Na3Cu4S4 in Pbam by r2SCAN -> average QTAIM atomic volume of Na 9.3 Å^3, average QTAIM atomic volume of Cu 12.8 Å^3, average QTAIM atomic volume of S 28.5 Å^3
Tm5Pt4 in Pnma by r2SCAN -> average QTAIM atomic volume of Tm 15.5 Å^3, average QTAIM atomic volume of Pt 29.7 Å^3
AlICl6 in P21 by r2SCAN+rVV10 -> average QTAIM atomic volume of Al 4.5 Å^3, average QTAIM atomic volume of I 27.9 Å^3, average QTAIM atomic volume of Cl 32.3 Å^3
Mg2Pd8In in C2/m by r2SCAN -> average QTAIM atomic volume of Mg 5.5 Å^3, average QTAIM atomic volume of Pd 18.2 Å^3, average QTAIM atomic volume of In 14.6 Å^3
RbCo(SeO4)2 in P-1 by r2SCAN+U -> average QTAIM atomic volume of Rb 27.2 Å^3, average QTAIM atomic volume of Co 7.5 Å^3, average QTAIM atomic volume of Se 8.4 Å^3, average QTAIM atomic volume of O 15.9 Å^3
LaRhTe in P63/mmc by r2SCAN -> average QTAIM atomic volume of La 22.1 Å^3, average QTAIM atomic volume of Rh 23.4 Å^3, average QTAIM atomic volume of Te 28.2 Å^3
Ba2Sr3Ca4 in C2/m by r2SCAN -> average QTAIM atomic volume of Ba 47.5 Å^3, average QTAIM atomic volume of Sr 43.2 Å^3, average QTAIM atomic volume of Ca 61.4 Å^3
Ti2NbSe6 in C2/m by r2SCAN+rVV10 -> average QTAIM atomic volume of Ti 9.5 Å^3, average QTAIM atomic volume of Nb 13.3 Å^3, average QTAIM atomic volume of Se 28.6 Å^3
YHfCoAs2 in P63mc by r2SCAN -> average QTAIM atomic volume of Y 15.5 Å^3, average QTAIM atomic volume of Hf 13.7 Å^3, average QTAIM atomic volume of Co 13.9 Å^3, average QTAIM atomic volume of As 25.2 Å^3
YCuS2 in P21/c by r2SCAN -> average QTAIM atomic volume of Y 14.3 Å^3, average QTAIM atomic volume of Cu 12.5 Å^3, average QTAIM atomic volume of S 23.8 Å^3
NiAu3 in P4/mmm by r2SCAN -> average QTAIM atomic volume of Ni 10.5 Å^3, average QTAIM atomic volume of Au 17.5 Å^3
ordered Zr2Sn0.5Ge0.5 in P4/mcc by r2SCAN -> average QTAIM atomic volume of Zr 19.6 Å^3, average QTAIM atomic volume of Sn 27.0 Å^3, average QTAIM atomic volume of Ge 23.3 Å^3
Y12Ru6Bi in Im-3 by r2SCAN -> average QTAIM atomic volume of Y 19.9 Å^3, average QTAIM atomic volume of Ru 31.4 Å^3, average QTAIM atomic volume of Bi 48.9 Å^3
ordered Mg0.125Zn0.875O in P3m1 by r2SCAN -> average QTAIM atomic volume of Mg 5.0 Å^3, average QTAIM atomic volume of Zn 10.6 Å^3, average QTAIM atomic volume of O 13.7 Å^3
Ta3S2 in Aem2 by r2SCAN -> average QTAIM atomic volume of Ta 16.3 Å^3, average QTAIM atomic volume of S 21.3 Å^3
CuC3N7H4 in P-1 by r2SCAN+rVV10 -> average QTAIM atomic volume of Cu 10.5 Å^3, average QTAIM atomic volume of C 9.5 Å^3, average QTAIM atomic volume of N 13.6 Å^3, average QTAIM atomic volume of H 5.8 Å^3
K2LaPuO6 in Fm-3m by r2SCAN+U -> average QTAIM atomic volume of K 19.5 Å^3, average QTAIM atomic volume of La 18.5 Å^3, average QTAIM atomic volume of Pu 12.9 Å^3, average QTAIM atomic volume of O 16.1 Å^3
Ni10Sn5P3 in P-1 by r2SCAN -> average QTAIM atomic volume of Ni 11.9 Å^3, average QTAIM atomic volume of Sn 19.2 Å^3, average QTAIM atomic volume of P 14.1 Å^3
FrLiMgTe2 in I-4m2 by r2SCAN+rVV10 -> average QTAIM atomic volume of Fr 44.2 Å^3, average QTAIM atomic volume of Li 3.9 Å^3, average QTAIM atomic volume of Mg 7.4 Å^3, average QTAIM atomic volume of Te 57.0 Å^3
VNi14Ge in P4/mmm by r2SCAN -> average QTAIM atomic volume of V 9.1 Å^3, average QTAIM atomic volume of Ni 10.8 Å^3, average QTAIM atomic volume of Ge 12.2 Å^3
La4PdGa in C2/c by r2SCAN -> average QTAIM atomic volume of La 29.2 Å^3, average QTAIM atomic volume of Pd 26.4 Å^3, average QTAIM atomic volume of Ga 32.6 Å^3
Na2In2(HPO4)4·H2O in P-1 by r2SCAN -> average QTAIM atomic volume of Na 8.9 Å^3, average QTAIM atomic volume of In 11.3 Å^3, average QTAIM atomic volume of H 1.8 Å^3, average QTAIM atomic volume of P 2.8 Å^3, average QTAIM atomic volume of O 16.6 Å^3
C10H12MnN6O2Se2 in P21/c by r2SCAN+rVV10 -> average QTAIM atomic volume of Mn 10.1 Å^3, average QTAIM atomic volume of C 10.4 Å^3, average QTAIM atomic volume of O 17.9 Å^3, average QTAIM atomic volume of N 17.4 Å^3, average QTAIM atomic volume of H 4.9 Å^3, average QTAIM atomic volume of Se 38.9 Å^3
Sc3AuGe3 in C2/m by r2SCAN -> average QTAIM atomic volume of Sc 12.0 Å^3, average QTAIM atomic volume of Au 24.3 Å^3, average QTAIM atomic volume of Ge 24.0 Å^3